gaseous NCl2Br, name: bromodichloroamine / CCSD(T)//ωB97X-D3(BJ) / vertical ionization energy 10.17 eV
aluminium [Fm-3m, No. 225], aluminum vacancy at the 60° dislocation with b = 1/2⟨110⟩, b = 1/2⟨110⟩, ξ ∥ ⟨110⟩, (111) glide plane, defect repeated periodically every 8.5 Å along the line / PBEsol / distance of the lowest-energy site from the dislocation core centre 2.8 Å / excess Voronoi volume of the lowest-energy site, evaluated in the undecorated dislocation core -2.3 %
PdAl [P213, No. 198], (201) surface, outer planes as cut: Al/Al/Al/Pd at depths of 0.0/0.4/0.7/0.9 Å / RPBE//rev-vdW-DF2 (remark: not checked against measurements) / surface energy per unit area (at mid-range chemical potentials) 1.47 J m-2
the gas-phase dissociative electron attachment e⁻ + HfH4 → HfH3⁻ + H / ωB97M-V//ωB97X-D3(BJ) (remark: not checked against measurements; a ground state's spin is unsure) / thermochemical threshold at 0 K 2.95 eV
gas-phase reaction As(NMe2) → As + NMe2 / CCSD(T)//PBE0-D3(BJ) (remark: not checked against measurements; a ground state's spin is unsure) / bond dissociation enthalpy (BDE) at 298 K 205.6 kJ/mol
perovskite phase of TbScO3, equilibrium Pnma lattice, pseudocubic axes a, b, c from shortest to longest / r2SCAN+rVV10 (remark: not checked against measurements) / average M–X–M angle between connected octahedra 140.4 degrees / maximum deviation from 90° of the angles between lattice vectors 3.0 degrees
one Ti atom on free-standing monolayer h-BN with a single B vacancy, at 6% biaxial tension, at the transition state for passing through / r2SCAN+rVV10 / magnitude of z relative to the sheet midplane 0.00 Å / q_Bader(Ti) 1.70 e / Hirshfeld moment on Ti 0.94 μB / total magnetic moment 1 μB / minimum Ti–N distance 1.87 Å / structural deformation energy of the sheet 0.49 eV
gas-phase ion-pair formation e⁻ + SnMe3(CF3) → SnMe3⁺ + CF3⁻ + e⁻ / ωB97M-V//ωB97X-D3(BJ) (remark: not checked against measurements) / thermochemical threshold at 0 K 7.59 eV
Ga-doped wurtzite Al0.75Sc0.25N with Ga on 16.7% of cation sites, (0001) film, +1% biaxial strain, one Al28Sc12Ga8N48 SQS, single-domain / r²SCAN (remark: not checked against measurements) / elastic stiffness constant C11 312 GPa / elastic stiffness constant C12 134 GPa / elastic stiffness constant C13 121 GPa / elastic stiffness constant C33 238 GPa / elastic stiffness constant C44 105 GPa
amorphous 3:1:2 indium-gallium-zinc oxide, Zn atom (bonded to 4 O; 3.19 Å from the defect) at interstitial H (charge -1; as a hydroxyl; nearest metals Zn at 2.3 Å, Ga at 2.4 Å, Zn at 2.7 Å, In at 2.8 Å and Ga at 2.8 Å) / LAK on r2SCAN geometries (remark: such values missed their lab check; a learned potential made the glass; it may ionize in a larger cell; metals trap two of the electrons, and in HSE06 such forms are almost never as stable as charge +1; includes a lasting rearrangement of the glass; the sign means little, as η is near 1) / ⁶⁷Zn quadrupolar coupling constant C_Q 21.1 MHz
amorphous HfO2 film on amorphous In2O3, O atom (bonded to 3 Hf at 1.95 to 2.63 Å; 1.7 Å into the amorphous HfO2 from the interface) in a stack / HSE06 (remark: one small model of the interface) / IAO-derived net atomic charge q(O) in the ground state -0.74 e
α-quartz SiO2(0001) with 9.7 geminal silanols per nm², etch step (*O)2SiF2 + Cl2(g) → (*O)SiClF2 + *OCl (Cl2 breaking the Si-O back bond), 1.44 nm² cell / RPBE//r2SCAN+rVV10 (remark: not checked against measurements; a ligand bridges two atoms, which the equation doesn't show) / reaction energy from separated reactants to product 2.81 eV
glassy Nb2O5, one H2 molecule, lowest-energy interstitial site of one cell, centre 2.43 Å from the nearest pristine host atom, shortest contact with the host H···O 2.16 Å / rev-vdW-DF2 on r2SCAN+rVV10 geometries (remark: not checked against measurements; a learned potential made the glass) / E(host + dissolved gas) − E(host) − E(free gas) -0.10 eV
reaction Al(MeCp)I2* → Al(MeCp)I* + I* on Al/Sc-terminated Al3Sc(111) / rev-vdW-DF2 (remark: this method puts whole depositions too far uphill; an adsorbate has partly split) / reaction energy with each species adsorbed separately -0.13 eV
an isolated pair of neutral N and Cu atoms, lowest electronic state found / scalar-relativistic r2SCAN / energy of the next electron configuration found above the lowest at 0.4 Å separation 0.39 eV / energy of the next electron configuration found above the lowest at 0.5 Å separation 0.84 eV / energy of the next electron configuration found above the lowest at 0.6 Å separation 0.39 eV / energy of the next electron configuration found above the lowest at 0.7 Å separation 0.01 eV / energy of the next electron configuration found above the lowest at 0.8 Å separation 0.16 eV / energy of the next electron configuration found above the lowest at 0.9 Å separation 0.08 eV
reaction Ir(C2H4)2(Cp)* → Ir(C2H4)2* + (Cp)* on Al/Ir-terminated IrAl(110) / RPBE//rev-vdW-DF2 (remark: the path may rise further; a lower path, on which other bonds change too, may exist; only an estimate, as no saddle converged) / transition-state energy relative to the gas-phase reactant 2.66 eV
ZB gallium monoarsenide, O_{i} center, in the q = -2 charge state / HSE06 / O-Ga bond length (4 nearest Ga atoms) 2.06 Å / O–Ga bond-stretching force constant (4 nearest Ga neighbours) 2.0 eV/Å² / O-As bond length (6 nearest As atoms) 2.97 Å / O–As bond-stretching force constant (6 nearest As neighbours) 2.4 eV/Å²
elementary step Al(CH3)2Cl2* → Al(CH3)Cl2* + CH3* on Al-terminated γ-phase TiAl(110) / rev-vdW-DF2 (remark: this method puts whole depositions too far uphill) / reaction energy with each species adsorbed separately -0.20 eV
the gas-phase protolysis Co(tmeda)Cl2 + HI → Co(tmeda)ClI + HCl, tmeda: tetramethylethylenediamine / PW6B95-D3(BJ)//ωB97X-D3(BJ) (remark: the same calculation in ωB97M-V missed its lab check on transition metals' reaction enthalpies) / molar reaction enthalpy ΔrH at T = 298 K -15.8 kJ/mol
amorphous 3:1:1 indium-gallium-zinc oxide, Zn atom (neighbours O at 1.95, 1.99 and 2.03 Å; H at 1.63 Å; nearest metal Zn at 2.79 Å; 1.63 Å from the defect) at interstitial H (charge -1; as H on metal; nearest metals Zn at 1.6 Å, Zn at 1.7 Å, In at 2.6 Å, In at 2.7 Å and In at 3.5 Å) / LAK ΔSCF on r2SCAN geometries (remark: not checked against measurements; a learned potential made the glass; usually not the lowest form at this charge; includes a lasting rearrangement of the glass; without the cell's charged background, about 0.2 eV higher per unit of positive charge) / Zn 2p core-level binding energy shift relative to the Zn average in the defect-free film -0.21 eV
amorphous 4:2:3 indium-gallium-zinc oxide, O atom (bonded to 3 In and 1 Zn; 3.72 Å from the defect) at an O vacancy (charge +2; the missing O was bonded to 2 In, 1 Ga and 1 Zn; nearest metals In at 2.0 Å, Zn at 2.3 Å, Ga at 2.3 Å, In at 2.7 Å and In at 3.4 Å) / r²SCAN (remark: not checked against measurements; a learned potential made the glass; the structure isn't a minimum in HSE06; without the cell's charged background, about 0.2 eV higher per unit of positive charge; with the core hole its sign may differ) / initial-state chemical shift of the O 1s binding energy from its mean in the defect-free film 0.44 eV / initial-state O 1s core-level shift (CLS) from the same atom's binding energy in the pristine structure 0.02 eV
CdI2-type hafnium(IV) sulfide, Al_{Hf} center / r2SCAN+rVV10 / no. of unpaired electrons for defect charge 0 1 / no. of unpaired electrons for defect charge -1 0.0
gas-phase dissociation ZnMe(NSi2H6) → ZnMe + NSi2H6 / ωB97M-V//ωB97X-D3(BJ) (remark: not checked against measurements) / bond dissociation energy at 0 K 4.08 eV
aqueous-phase Si–O bond scission by HF + H3O⁺ in the SiO2 model cluster Si(OH)F2-OSiH3, explicit solvation by 3 extra waters, 1 molar etchant in preassociated form, associative channel / ωB97M-V/C-PCM//B3LYP-D4 (remark: this method missed its lab check; the change with temperature is unreliable) / log10 of the pseudo-first-order Eyring rate constant per bond in s⁻¹ at 80 °C and 1 mol/L preassociated etchant 2.7
H-terminated Si(111), reaction SiH2(g) + H* → SiH3* (insertion in a surface bond) at a surface Si atom, in-plane supercell area 1.15 nm² / HSE06-D3(BJ)//r2SCAN+rVV10 (remark: not checked against measurements; a structure isn't fully relaxed) / reaction energy relative to the separated reactants -3.06 eV
reaction Mo(Cp)* → Mo(cyclo[CCHCHCHCH])* + H* on Mo(110) / r2SCAN+rVV10//rev-vdW-DF2 (remark: this method puts whole depositions too far uphill) / reaction energy with each species adsorbed separately -0.35 eV
gaseous W(vinyl)F5, name: pentafluoro(vinyl)tungsten / ωB97X-D3(BJ) / zero-point energy 1.477 eV
amorphous InGaZnO4, O atom (bonded to 3 In and 1 Ga at 2.11 to 2.19 Å), defect-free, quenched sample 6 / LAK on r2SCAN geometries (remark: such values missed their lab check; a learned potential made the glass) / C_Q(¹⁷O) -1.34 MHz
B-doped 3C-SiC (F-43m) with 3.7% of the Si sites substituted (1.8×10²¹ cm⁻³), neutral dopants on a regular lattice, r2SCAN cell of the dopant-free crystal, SOC off / HSE06 on r2SCAN geometries (remark: not checked against measurements) / distance of EF below the VB edge (undoped host, equal number of holes, jellium countercharge) 0.214 eV
monoclinic HfO2 [P21/c], As on Hf's site, charge 0, spin 1/2, about C1 symmetry, nucleus: O with 3 Hf at 2.09 to 2.20 Å and 1 As at 2.40 Å, 2.4 Å from the atom with the most spin / r2SCAN on HSE06 geometries (remark: this charge is never the stable one; in a test radical the isotropic part was over 25% off the all-electron value) / ¹⁷O hyperfine coupling (Axx + Ayy + Azz)/3 -29.3 MHz / electron–nuclear dipolar coupling constant T for ¹⁷O (A∥ = A_iso + 2T) -9.79 MHz
θ-tantalum(III) nitride, Zn_{Ta}-V_{Ta} pair, minimum-energy geometry along the jump path / PBEsol (remark: a doubtful electronic state; not checked against measurements) / relaxation volume -4.3 Å3 / local magnetic moment on the solute atom 0.0 μB / change in total magnetic moment due to the defect 0.0 μB
regular Al-O bond near the interface of Al2O3 on Ga-terminated GaAs(001), 1.2 Å into the amorphous Al2O3 from interface 1, the upper cation-terminated (001) face of GaAs against Al2O3, total charge 0, reaction: Al-O + HF → Al-F + H-O / HISS (remark: one path at one site in one model; the bonds that change differ from those named; may include a change elsewhere in the stack; not checked against measurements) / saddle-point energy relative to the neutral site and HF at infinite separation 0.83 eV / relative energy of the final state (zero: separated neutral site and HF gas molecule) -0.95 eV